Computed values

r2SCAN predicts that a Nb_Ti center in Ti3Si (Pm-3n) (1 in 24) has a unit-cell edge length a of 4.990 Å, a mean dopant–neighbour distance over the 14 closest atoms of 2.902 Å and a volumetric strain based on volume per atom of 0.290 %.